First-principles data

Within r2SCAN+rVV10, the (20-3) surface of Pb2CdO2Cl2 (C2/m) (ending in Pb over O, Cl and O and, on the other side, ending in Cl over Pb, Cd and O) is found to have a surface energy averaged over both terminations of 0.39 J/m2 and an azimuthally averaged mean surface stress (tensile > 0) of 0.2 N/m.
The (011) surface of CaLaPdAu (Amm2) (ending in Ca over Pd and, on the other side, ending in La over Au) was studied in r2SCAN meta-GGA, where its surface energy averaged over both terminations equals 0.98 J/m2 and its azimuthally averaged mean surface stress (tensile > 0) equals 1.1 N/m.
a (101)-oriented tetragonal Sr2Rh4GaSb3 surface (#115) (terminated by a half layer of Sr, with RhSb beneath and, on the other side, terminated by a half layer of Sr, with RhGa beneath) was studied in r2SCAN meta-GGA, where its surface energy averaged over both terminations equals 0.99 J/m2 and its azimuthally averaged mean surface stress (tensile > 0) equals 1.3 N/m.
Within r2SCAN meta-GGA, the (001) surface of chalcopyrite CuInSe2 (I-42d) (ending in 2 Se over CuIn and, on the other side, ending in CuIn over 2 Se) is found to have a surface energy averaged over both terminations of 0.73 J/m2 and an azimuthally averaged mean surface stress (tensile > 0) of 0.9 N/m.
a (110)-oriented monoclinic In5Bi2Te surface (#8) (terminated by a half layer of InBi, with In beneath and, on the other side, terminated by a half layer of InBi, with InTe beneath) was studied in r2SCAN+rVV10, where its surface energy averaged over both terminations equals 0.53 J/m2 and its azimuthally averaged mean surface stress (tensile > 0) equals 0.5 N/m.
Within r2SCAN meta-GGA, a (100)-oriented skutterudite PrFe4Sb12 surface (terminated by 4 Sb, with 4 Fe beneath and, on the other side, PrSb4-terminated, with 4 Sb beneath) is found to have a surface energy averaged over both terminations of 0.73 J/m2 and an azimuthally averaged mean surface stress (tensile > 0) of 0.1 N/m.
Within r2SCAN meta-GGA, a (100)-oriented L21 Pd2HfIn surface (terminated by 2 Pd, with HfIn beneath and, on the other side, HfIn-terminated, with 2 Pd beneath) is found to have a surface energy averaged over both terminations of 1.83 J/m2 and an azimuthally averaged mean surface stress (tensile > 0) of 2.6 N/m.
Within r2SCAN meta-GGA, a (10-11)-oriented 6H-BaFeO3 surface (Ba2O5-terminated, with O beneath and, on the other side, BaO-terminated, with Fe beneath) is found to have a surface energy averaged over both terminations of 0.98 J/m2 and an azimuthally averaged mean surface stress (tensile > 0) of 0.1 N/m.
Within r2SCAN meta-GGA, a (111)-oriented cubic Co3InN surface (#221) (Co3In-terminated, with N beneath and, on the other side, N-terminated, with Co3In beneath) is found to have a surface energy averaged over both terminations of 1.48 J/m2 and an azimuthally averaged mean surface stress (tensile > 0) of 1.9 N/m.
Within r2SCAN meta-GGA, a (110)-oriented tetragonal Zr21S8 surface (#87) (Zr-terminated, with S and 3 Zr beneath and, on the other side, S-terminated, with Zr beneath) is found to have a surface energy averaged over both terminations of 1.55 J/m2 and an azimuthally averaged mean surface stress (tensile > 0) of 1.3 N/m.
Within r2SCAN meta-GGA, the (100) surface of SnB4S7 (Pmn21) (ending in SnS over BS2 and, on the other side, ending in BS2 over S) is found to have a surface energy averaged over both terminations of 0.34 J/m2, a lowest empty surface level below the bottom of the conduction band of 0.99 eV and an azimuthally averaged mean surface stress (tensile > 0) of 0.1 N/m.
Within r2SCAN+U, a (110)-oriented tetragonal Ba2CoGe2O7 surface (#113) (Ba-terminated, with 2 O beneath and, on the other side, GeO-terminated, with 2 O beneath) is found to have a surface energy averaged over both terminations of 0.98 J/m2, a lowest empty surface level below the bottom of the conduction band of 0.55 eV and an azimuthally averaged mean surface stress (tensile > 0) of -0.1 N/m.
a (001)-oriented orthorhombic WMoNiB2 surface (#44) (NiB2-terminated, with Mo beneath and, on the other side, W-terminated, with Mo beneath) was studied in r2SCAN meta-GGA, where its surface energy averaged over both terminations equals 3.76 J/m2 and its azimuthally averaged mean surface stress (tensile > 0) equals 3.5 N/m.
The (001) surface of CoNi5 (C2/m) (ending in Ni over Ni, Ni and Co and, on the other side, ending in Ni over Ni and Co) was studied in r2SCAN meta-GGA, where its surface energy averaged over both terminations equals 2.49 J/m2 and its azimuthally averaged mean surface stress (tensile > 0) equals 2.1 N/m.
a (011)-oriented orthorhombic Y3MgRuIr2Zn2 surface (#38) (terminated by a half layer of Mg, with YRuZn beneath and, on the other side, terminated by a half layer of Mg, with Ir beneath) was studied in r2SCAN meta-GGA, where its surface energy averaged over both terminations equals 1.40 J/m2 and its azimuthally averaged mean surface stress (tensile > 0) equals 1.2 N/m.
a (112)-oriented tetragonal Cu2HgSnTe4 surface (#121) (Cu2HgSn-terminated, with 2 Te beneath and, on the other side, terminated by 2 Te, with 2 Te and Cu2HgSn beneath) was studied in r2SCAN+rVV10, where its surface energy averaged over both terminations equals 0.44 J/m2 and its azimuthally averaged mean surface stress (tensile > 0) equals 0.5 N/m.
Within r2SCAN meta-GGA, a (0001)-oriented rhombohedral SrRuO3 surface (#167) (SrO3-terminated, with Ru beneath and, on the other side, Ru-terminated, with SrO3 beneath) is found to have a surface energy averaged over both terminations of 1.54 J/m2 and an azimuthally averaged mean surface stress (tensile > 0) of -1.4 N/m.
a (01-1)-oriented triclinic In4Sn3O12 surface (#1) (terminated by 2 O, with O, O and O beneath and, on the other side, O-terminated, with O and 3 O beneath) was studied in r2SCAN meta-GGA, where its surface energy averaged over both terminations equals 1.08 J/m2, its offset of occupied surface levels above the VB edge equals 0.54 eV and its azimuthally averaged mean surface stress (tensile > 0) equals 3.7 N/m.
Within r2SCAN+rVV10, the (021) surface of AuTaTe5 (Cmcm) (ending in Te over Au and Te and, on the other side, ending in Te over Te) is found to have a surface energy averaged over both terminations of 0.39 J/m2 and an azimuthally averaged mean surface stress (tensile > 0) of 0.2 N/m.
Within r2SCAN meta-GGA, a (101)-oriented tetragonal BaAgSn3 surface (#107) (Sn-terminated, with Ag beneath and, on the other side, Ba-terminated, with Sn and Sn beneath) is found to have a surface energy averaged over both terminations of 0.64 J/m2 and an azimuthally averaged mean surface stress (tensile > 0) of 0.3 N/m.
a (001)-oriented orthorhombic TiCoNiIr surface (#47) (CoNi-terminated, with TiIr beneath and, on the other side, TiIr-terminated, with CoNi beneath) was studied in r2SCAN meta-GGA, where its surface energy averaged over both terminations equals 2.72 J/m2 and its azimuthally averaged mean surface stress (tensile > 0) equals 3.1 N/m.
Within r2SCAN meta-GGA, a (0001)-oriented Ta3AlC2 MAX phase surface (Al-terminated, with Ta beneath and, on the other side, Ta-terminated, with C beneath) is found to have a surface energy averaged over both terminations of 2.62 J/m2 and an azimuthally averaged mean surface stress (tensile > 0) of 1.3 N/m.
Within r2SCAN+rVV10, a (010)-oriented orthorhombic Sr5Cd2Sb5F surface (#63) (Sr-terminated, with 2 Cd, 2 Sb, F, Sb, 2 Sr, 2 Sr, Sb, F, 2 Sb, 2 Cd, Sr and Sr beneath and, on the other side, terminated by a half layer of Sr, with 2 Sb beneath) is found to have a surface energy averaged over both terminations of 0.71 J/m2 and an azimuthally averaged mean surface stress (tensile > 0) of 0.1 N/m.
a (010)-oriented orthorhombic Ca3Au2Bi2 surface (#65) (terminated by a half layer of Bi, with Ca beneath) was studied in r2SCAN+rVV10, where its surface energy averaged over both terminations equals 0.83 J/m2 and its azimuthally averaged mean surface stress (tensile > 0) equals 0.2 N/m.
a (110)-oriented monoclinic Sc8As4Se3 surface (#12) (terminated by 3 Sc (out of 4 Sc), with As2Se2 beneath and, on the other side, terminated by Sc (out of 4 Sc), with As2Se, 4 Sc and As2Se2 beneath) was studied in r2SCAN meta-GGA, where its surface energy averaged over both terminations equals 1.37 J/m2 and its azimuthally averaged mean surface stress (tensile > 0) equals -0.5 N/m.
Within r2SCAN meta-GGA, the (001) surface of BaTa4O6 (P4/mmm) (ending in BaO over 2 O and, on the other side, ending in 2 O over Ta) is found to have a surface energy averaged over both terminations of 1.20 J/m2 and an azimuthally averaged mean surface stress (tensile > 0) of 2.6 N/m.
Within r2SCAN meta-GGA, a (101)-oriented tetragonal Sr2YRh4Sn3 surface (#115) (terminated by a half layer of Sr, with Sr and RhSn beneath and, on the other side, terminated by a half layer of Sr, with YRh beneath) is found to have a surface energy averaged over both terminations of 1.08 J/m2 and an azimuthally averaged mean surface stress (tensile > 0) of 1.1 N/m.
a (001)-oriented tetragonal HfCuGe2 surface (#129) (terminated by 2 Ge, with Hf beneath and, on the other side, Hf-terminated, with Ge beneath) was studied in r2SCAN meta-GGA, where its surface energy averaged over both terminations equals 1.78 J/m2 and its azimuthally averaged mean surface stress (tensile > 0) equals -0.1 N/m.
a (100)-oriented orthorhombic W2RhIr5 surface (#38) (WIr3-terminated, with WRhIr2 beneath and, on the other side, WRhIr2-terminated, with WIr3 beneath) was studied in r2SCAN meta-GGA, where its surface energy averaged over both terminations equals 2.76 J/m2 and its azimuthally averaged mean surface stress (tensile > 0) equals 4.7 N/m.
Within r2SCAN meta-GGA, a (010)-oriented orthorhombic Dy2Ni3B6 surface (#65) (terminated by a half layer of Dy, with Dy beneath and, on the other side, terminated by a half layer of Dy, with 2 B beneath) is found to have a surface energy averaged over both terminations of 2.70 J/m2 and an azimuthally averaged mean surface stress (tensile > 0) of -0.9 N/m.
Within r2SCAN meta-GGA, a (0001)-oriented Zr2TlC MAX phase surface (Zr-terminated, with C beneath and, on the other side, Tl-terminated, with Zr beneath) is found to have a surface energy averaged over both terminations of 1.68 J/m2 and an azimuthally averaged mean surface stress (tensile > 0) of 2.3 N/m.
Within r2SCAN meta-GGA, a (011)-oriented orthorhombic Hf2ZrPtAu2Al3 surface (#38) (Hf-terminated, with Au beneath and, on the other side, Zr-terminated, with Au beneath) is found to have a surface energy averaged over both terminations of 2.08 J/m2 and an azimuthally averaged mean surface stress (tensile > 0) of 1.4 N/m.